Calculations on yttrium and cerium co-doped monoclinic Hf0.5Zr0.5O2 (P21/c) on 6.25% and 3.12% of cation sites respectively, with 1.56% of O sites vacant for charge compensation (fully relaxed, single Zr15Hf14Y2CeO63 SQS) with DFT (LDA) (remark: not checked against measurements) yield a mean electronic dielectric constant of 5.13.

With DFT (LDA), we obtain for polar orthorhombic (Pca21) Hf0.5Zr0.5O2 with Nb on 6.25% of the cation sites and N on 3.12% of the anion sites (stress-free, one quasi-random Hf15Zr15Nb2O62N2 cell) (remark: not checked against measurements) a mean electronic dielectric constant of 5.57.

Calculations on tetragonal P42/nmc ZrO2 with Sr substituting 3.12% of the cation sites and charge-compensating vacancies on 1.56% of the O sites (epitaxially strained to the (111) plane of the polar phase at -3% biaxial strain, in its own lowest-energy orientation, single Zr31SrO63 SQS) with DFT-PBEsol (remark: not checked against measurements; the tetragonal cell is distorted, and is tetragonal only on average) yield a mean electronic dielectric constant of 5.30.

With DFT-HSE06, we obtain for o-HfO2 (Pca2₁, polar) (no applied stress or strain) (remark: not checked against measurements) a mean electronic dielectric constant of 4.42.

With r2SCAN+rVV10, we obtain for monoclinic (P21/c) Hf0.5Zr0.5O2 with Ga on 9.38% of the cation sites and V on 9.38% of the cation sites (stress-free, one quasi-random Hf13Zr13Ga3V3O64 cell) (remark: not checked against measurements) a mean electronic dielectric constant of 4.95.

With DFT-HSE06, we obtain for tetragonal P42/nmc HfO2 with La substituting 12.5% of the cation sites and charge-compensating vacancies on 3.12% of the O sites (fully relaxed, single Hf28La4O62 SQS) (remark: not checked against measurements; the tetragonal cell is distorted, and is tetragonal only on average; nearer to cubic than to tetragonal) a mean electronic dielectric constant of 4.38.

With DFT-PBEsol, we obtain for t-phase ZrO2 (space group P42/nmc) with 3.12 cation% Ga and 3.12 cation% Ta (fully relaxed, single Zr30GaTaO64 SQS) (remark: not checked against measurements) a mean electronic dielectric constant of 5.57.

Calculations on monoclinic (P21/c) HfO2 with Y on 6.25% of the cation sites, Si on 3.12% of the cation sites and compensating vacancies on 1.56% of the O sites (stress-free, one quasi-random Hf29Y2SiO63 cell) with DFT-PBEsol (remark: not checked against measurements) yield a mean electronic dielectric constant of 4.81.

With DFT-r2SCAN, we obtain for the polar Pca2₁ phase of ZrO2 with 12.5 cat.% Sc and 12.5 cat.% Nb (fully relaxed, single Zr24Sc4Nb4O64 SQS) (remark: not checked against measurements) a mean electronic dielectric constant of 5.18.

Calculations on polar orthorhombic (Pca21) HfO2 with Al on 6.25% of the cation sites and compensating vacancies on 1.56% of the O sites, with the dopants filling adjacent cation planes in turn, normal to the polar phase's b axis (no applied stress or strain, modeled with a Hf30Al2O63 cell) with DFT (LDA) (remark: not checked against measurements) yield a mean electronic dielectric constant of 5.02.

Calculations on monoclinic (P21/c) HfO2 with Ta on 12.5% of the cation sites and compensating vacancies on 3.12% of the cation sites (stress-free, one quasi-random Hf27Ta4O64 cell) with r2SCAN+rVV10 (remark: not checked against measurements) yield a mean electronic dielectric constant of 4.66.

Calculations on Si-doped tetragonal HfO2 (P42/nmc) with 6.25% of the cation sites substituted (epitaxially strained to the (001) plane of the polar phase at +2% biaxial strain, in its own lowest-energy orientation, single Hf30Si2O64 SQS) with r2SCAN+rVV10 (remark: not checked against measurements; the tetragonal cell is distorted, and is tetragonal only on average) yield a mean electronic dielectric constant of 4.54.

Calculations on tetragonal (P42/nmc) ZrO2 co-doped with La on 12.5% and Ti on 6.25% of the cation sites, with compensating vacancies on 3.12% of the O sites (fully relaxed, single Zr26La4Ti2O62 SQS) with DFT-r2SCAN (remark: not checked against measurements; the tetragonal cell is distorted, and is tetragonal only on average) yield a mean electronic dielectric constant of 5.01.

Calculations on monoclinic (P21/c) HfO2 with Cr on 18.8% of the cation sites and compensating vacancies on 4.69% of the O sites (stress-free, one quasi-random Hf26Cr6O61 cell) with DFT-PBEsol (remark: not checked against measurements) yield a mean electronic dielectric constant of 5.34.

With r2SCAN+rVV10, we obtain for tetragonal P42/nmc Hf0.5Zr0.5O2 with Gd substituting 12.5% of the cation sites and charge-compensating vacancies on 3.12% of the O sites (epitaxially strained to the (001) plane of the polar phase at 0% biaxial strain, in its own lowest-energy orientation, single Hf14Zr14Gd4O62 SQS) (remark: not checked against measurements; the tetragonal cell is distorted, and is tetragonal only on average) a mean electronic dielectric constant of 4.82.

With r2SCAN+rVV10, we obtain for polar orthorhombic (Pca21) Hf0.5Zr0.5O2 with Sb on 18.8% of the cation sites and compensating vacancies on 4.69% of the O sites (stress-free, one quasi-random Hf13Zr13Sb6O61 cell) (remark: not checked against measurements) a mean electronic dielectric constant of 5.17.